Computed values

According to ωB97M-V without VV10//ωB97X-D3(BJ), gaseous SnMe3(iPr) (name: isopropyltrimethyltin) (remark: not checked against measurements) has a mean static electronic polarizability of 17.4 Å³.
At the r²SCAN ΔSCF level, an aluminum-on-hafnium substitution in m-hafnium oxide (charge -1, atom: Hf with 7 O at 2.05 to 2.25 Å, 3.7 Å from the defect) (remark: such values missed their lab check, which had only other elements; the frozen core may make Hf's shifts 10 to 20% too large) shows a core-level Hf 4f binding-energy shift (relative to the perfect crystal) of -0.40 eV, an initial-state part of the Hf 4f shift (relative to the perfect crystal) of -0.40 eV and a final-state (screening) part of the Hf 4f shift (relative to the perfect crystal) of 0.00 eV.
At the HSE06 level, substitutional phosphorus in germanium-I (at the experimental lattice parameter, q = +1, point group T_d) shows a mean distance from P to 4 Ge neighbours (for the defect's P, 64-site cell, one k-point) of 2.421 Å.
At the PBEsol on rescaled r²SCAN geometries level, a free-standing [111] nanowire (d = 0.6 nm) of molybdenum (Im-3m, no. 229) (5 atoms per unit cell) (remark: not checked against measurements) shows an excess energy over the bulk crystal (0 K) of 2.141 eV/atom and an excess energy per nominal surface area (0 K) of 3.36 J/m².
According to harmonic transition-state theory on r²SCAN+rVV10//rev-vdW-DF2, AlHI2(a) → AlHI(a) + I(a) on CoAl(110)-Al/Co (remark: the same calculation in rev-vdW-DF2 missed its lab check on barriers; an adsorbate has partly split; the barrier may be too low, as DFT didn't follow the whole path; the slab's lower magnetic state isn't used) has a log10 of the forward rate constant in s⁻¹ (200 °C) of 9.6, a log10 of the forward rate constant in s⁻¹ (300 °C) of 10.1 and a log10 of the forward rate constant in s⁻¹ (400 °C) of 10.5.
According to r²SCAN+SOC + Boltzmann transport with a constant relaxation time, YRhIn (P-62m, no. 189) (r²SCAN geometry) (remark: the same calculation in r2SCAN missed its lab check on Hall coefficients for a constant mean free path; so anisotropic that a polycrystal's value can lie far from the mean) has an ordinary weak-field Hall coefficient at 295 K (negative if electron-like) (field along a) of -0.768 ×10⁻¹⁰ m³/C, an ordinary weak-field Hall coefficient at 295 K (negative if electron-like) (field along c) of -8.91 ×10⁻¹⁰ m³/C and an ordinary weak-field Hall coefficient at 295 K (negative if electron-like) (averaged over directions) of -3.48 ×10⁻¹⁰ m³/C.
At the HSE06 on r²SCAN geometries level, an H atom (neighbours Zn at 1.77 Å (which has 4 O), Zn at 1.81 Å (5 O), Zn at 1.94 Å (4 O); nearest O at 2.25 and 2.30 Å) with the most spin in its sphere at interstitial H (charge 0; as H on metal; nearest metals Zn at 1.8 Å, Zn at 1.8 Å, Zn at 1.9 Å, Zn at 2.8 Å and In at 3.2 Å) in amorphous In-Zn-O with In:Zn = 1:2 (remark: a learned potential made the glass; this form is never the stable one in HSE06) shows a net s spin on the atom (in its PAW sphere) of 0.221 electrons.
At the harmonic transition-state theory on rev-vdW-DF2 level, the reaction Al(C2H5)(EtCp)* → Al(EtCp)* + C2H5* on Al-terminated RuAl(100) (remark: this method missed its lab check on barriers) shows a log10 of the forward rate constant in s⁻¹ (200 °C) of 6.9, a log10 of the forward rate constant in s⁻¹ (300 °C) of 8.2, a log10 of the forward rate constant in s⁻¹ (400 °C) of 9.1 and a log10 of the backward rate constant in s⁻¹ (300 °C, per site at unit coverages) of 11.0.
According to scalar-relativistic MP2, a pair of neutral Be and N atoms in vacuum (b = 0 trajectory on the lowest electronic state found, as a function of relative translational energy) (remark: not checked against measurements) has a distance of closest approach (at 1000 eV) of 0.1701 Å and a distance of closest approach (at 3000 eV) of 0.0837 Å.
At the r²SCAN+rVV10 level, the band of the O-H stretch of hydrogen-bonded OH bonded to two Al and Hf (2 modes per cell) at the reacting site after the step O-H* + Hf(MeCp)2Me(OMe) → O-Hf(MeCp)2(OMe)* + CH4 on α-Al2O3(0001) (hydroxylated, bridging OH: 15.3 nm⁻²) (A_cell = 1.4 nm²) (remark: not checked against measurements; the product may have lower forms) shows an infrared intensity (per cell, field normal to the surface) of 0.4 km/mol.
At the r²SCAN+rVV10 level, TiCl4 adsorbed on OH-terminated amorphous InGaZnO4 (6.9 OH nm⁻²) (molecularly adsorbed at 0.86 per nm²) (remark: not checked against measurements; one small patch, and a learned potential made the glass; the surface is metastable, as it has a lower form; a bond of the surface opens) shows an adsorption energy (negative if bound) of -2.35 eV.
At the HSE06 level, a nitrogen-on-oxygen substitution in ordered Hf0.5Zr0.5O2 (Pc, no. 7) (polar orthorhombic phase, Hf and Zr in alternate (001) planes, charge 0, spin 1/2, on the O site with 2 Hf and 1 Zr at a mean 2.11 Å, about C1 symmetry, nucleus: O with 2 Zr at 2.13 to 2.26 Å and 2 Hf at 2.14 to 2.24 Å, 2.78 Å from the atom with the most spin) (remark: this charge is never the stable one) shows an isotropic ¹⁷O hyperfine coupling a of -11.4 MHz, an axial ¹⁷O hyperfine coupling b (A∥ = a + 2b) of -4.40 MHz, a quadrupole coupling eQVzz/h of ¹⁷O of -1.55 MHz, a field-gradient asymmetry η of 0.29, a net spin on the atom (in its Voronoi cell) of 0.026 electrons and a net s spin on the atom (in its PAW sphere) of 0.001 electrons.
At the optB88-vdW//r²SCAN+rVV10 level, H2 adsorbed on Cu2O(100) with 5.6 bridging OH per nm² (a model of copper's native oxide), carrying the product of Ru(tmm)(CO)3 → Ru(tmm)(CO)2* + CO (slab cell with a surface area of 1.43 nm²) (remark: not checked against measurements; the precursor's own reaction is doubtful) shows a molecular adsorption energy (negative if bound) of -0.11 eV.
At the DD-RSH-CAM level, interstitial Ni in α-AlF3 (R-3c) (remark: a lower state may be missing; the carriers may be the host's own; a charge may not be stable; the guest may have taken a host atom's site; this method missed its lab check) shows a highest stable charge of 3 e.
According to LDA, La-substituted polar orthorhombic ZrO2 with La on 6.25% of cation sites and 1.56% of the O sites vacant to compensate it (zero external stress, single Zr30La2O63 SQS cell, concerted ferroelectric switching by O migration across the cation layers via Pbcm) (remark: not checked against measurements) has a switching barrier of 124.5 meV per formula unit, an energy of the reversed state relative to the start, with the dopants left in place of 4.4 meV per formula unit and a spontaneous polarization (half the charge switched along c) of 65.7 μC/cm².
At the r²SCAN+rVV10//rev-vdW-DF2 level, CH3O overlayer on δ-Ni2Si(100) with Ni termination (Miller indices for b < a < c) (lateral cell area: 1.05 nm²) (remark: not checked against measurements) shows a mean formation energy per adsorbate (1.0 per nm², against CH4(g), H2O(g) and H2(g)) of 0.31 eV, a mean formation energy per adsorbate (2.9 per nm², against CH4(g), H2O(g) and H2(g)) of 0.33 eV, a mean formation energy per adsorbate (3.8 per nm², against CH4(g), H2O(g) and H2(g)) of 0.35 eV, a mean formation energy per adsorbate (5.7 per nm², against CH4(g), H2O(g) and H2(g)) of 0.48 eV, a mean formation energy per adsorbate (7.6 per nm², against CH4(g), H2O(g) and H2(g)) of 0.56 eV and a mean formation energy per adsorbate (10.5 per nm², against CH4(g), H2O(g) and H2(g)) of 0.97 eV.
According to r²SCAN+rVV10, wurtzite-structure Ga0.75Sc0.25N with 12.5% of its cation sites occupied by Y (fully relaxed, one Ga30Sc12Y6N48 SQS, uniform switching through the layered hexagonal (P6_3/mmc) structure) (remark: this method missed its lab check; real films switch at far lower fields) has an intrinsic coercive field from the path's steepest slope (forward) of 18.6 MV/cm and an intrinsic coercive field from the path's steepest slope (backward) of 18.6 MV/cm.
According to transition-state theory on RPBE//r²SCAN+rVV10, the etch step (*N)2SiF2 + CF4(g) → (*N)SiF3 + *N(CF3) (CF4 breaking the Si-N back bond; once the site has reacted with 1 HF) on amorphous Si3N4 with 4.3 F and 4.3 NH per nm² (at the Si that starts bonded to F at 1.58, F at 1.58, N at 1.72 and N at 1.74 Å, whose 1.72 Å bond breaks, 1.16 nm² cell) (remark: r2SCAN+rVV10 missed its lab check on barriers; its edge-sharing tetrahedra may be unusually reactive; one patch of a glass that a learned potential made; one site of one small amorphous model; the surface is metastable, as it has a lower form) has a log10 of the rate of crossing the barrier in s⁻¹ (from the gas at 1 Torr, per free site, 25 °C) of -64.4, a log10 of the rate of crossing the barrier in s⁻¹ (from the gas at 1 Torr, per free site, 250 °C) of -35.9 and a log10 of the rate of crossing the barrier in s⁻¹ (from the gas at 1 Torr, per free site, 600 °C) of -20.6.
According to RPBE on rescaled rev-vdW-DF2 geometries, Mg substituting for one Co atom at a depth of 3.0 Å in Co/Si-terminated CoSi(100) (remark: the same calculation in rev-vdW-DF2 missed its lab check on pure metals) has a segregation energy (from the like site 4.3 Å deep, negative if this site is favored) of -0.39 eV.
At the r²SCAN level, wurtzite AlN with Mg on 16.7% of the cation sites and Si on 16.7% of the cation sites (stress-free, one quasi-random Al32Mg8Si8N48 cell) (remark: the same calculation in r2SCAN+rVV10 missed its lab check) shows an optical permittivity perpendicular to c of 4.22 and an optical permittivity along c of 4.40.
At the r²SCAN+rVV10 level, a free-standing (-111) film of 5 cation layers cut from monoclinic (P21/c) ZrO2 (with 1 H2O taken up on each face per 44 Å² cell) (remark: not checked against measurements) shows an effective coordination number in cation layer 1 (counted from the surface, mean of both faces) of 6.5, an effective coordination number in cation layer 2 (counted from the surface, mean of both faces) of 6.8 and an effective coordination number in cation layer 3 (counted from the surface, mean of both faces) of 6.7.
At the scalar-relativistic r²SCAN level, an isolated pair of neutral Si and Ca atoms (lowest electronic state found, positive if the Ca end is positive) shows a dipole moment (1.6 Å apart) of 6.74 D, a dipole moment (1.8 Å apart) of 7.35 D, a dipole moment (2 Å apart) of 5.20 D, a dipole moment (2.2 Å apart) of 2.67 D and a dipole moment (2.4 Å apart) of 3.28 D.
According to r²SCAN+rVV10//rev-vdW-DF2, the Rh(CH2CHCH2)2* + O* → Rh(CH2CHCH2)* + CH2CHCH2O* step on the (111) surface of Rh (remark: this method puts whole depositions too far uphill; the slab's lower magnetic state isn't used) has a reaction energy (each species adsorbed separately) of 0.60 eV.
At the ωB97M-V/SMD//B3LYP-D4 level, the third transition state in the aqueous cleavage of the Si-H bond of Si(NH2)3-H (a cluster model of hydrogen-rich nitride or polysilazane) by water (3 further explicit waters, in pure water, associative path; at this point: Si-H breaks) shows a Si-H Wiberg bond order (bond to the leaving group) of 0.20, an intrinsic atomic orbital charge on the central Si of 1.72 e and an intrinsic atomic orbital charge on the leaving H of -0.57 e.